DFT results

When HgGd2O4 (#164) is calculated with HSE06, the calculated energy gap is 3.8 eV.
We ran r²SCAN on Ga4In2O9 (#2) and found that its magnetic moment per atom is 0.0 μB per atom.
We ran r²SCAN on OsY3 (#62) and found that its theoretical density is 7.06 g cm⁻³, its decomposition energy ΔEd (compound minus competing phases) is -20 meV atom⁻¹, its cohesive energy of the solid is 5.36 eV/atom and its DOS at the Fermi level is 0.70 per eV per atom.
We ran r²SCAN on RuNi2Sc6 (#71) (remark: the magnetic order is undecided) and found that its magnetic moment per atom is 0.1 μB per atom.
We ran PBEsol+DMFT at 600 K with a fixed double counting on VLaGe3 (#194) and found that its share of the density of states projected onto magnetic ions at the poorer gap edge in dynamical mean-field theory (0 if there is no gap or a wide band sets it) is 0.00 %.
When bismuth metasilicate (#36) is calculated with r²SCAN, the E_form is -2.0 eV/atom.
We ran AFQMC on cohesion (with the RPA's size correction) on SrBaNBr (#160) and found that its auxiliary-field QMC cohesive energy E_coh is 3.889 eV/atom and its correlation share of E_coh is 43 %.
When TlNbTi2 (#123) is calculated with r²SCAN, the K0 is 118 GPa.